{"formula": "adsorbed CH₃CO on Ni/Si-terminated NiSi(111)", "xc": "rev-vdW-DF2", "shortest C–Si bond length between adsorbate and surface [angstrom]": 1.96, "shortest O–Si bond length between adsorbate and surface [angstrom]": 1.70, "carbon–hydrogen bond length in the adsorbate [angstrom]": 1.10, "d_C–C of the adsorbed species [angstrom]": 1.51, "carbon–oxygen bond length in the adsorbate [angstrom]": 1.45}
{"formula": "the gas-phase dissociative ionization e⁻ + GeF2Cl2 → GeF2Cl + Cl⁺ + 2 e⁻", "xc": "CCSD(T)//ωB97X-D3(BJ)", "remark": "not checked against measurements", "thermodynamic energy threshold E_thr at 0 K [eV]": 16.90}